According to SevenNet-0 (machine-learned potential), BaCaNi (P21/m) (+1% uniaxial strain along [100]) (remark: doubtful: it relaxed to a cell whose proportions differ from the given one's by over 8%) has a V/N of 34.5 Å³/atom.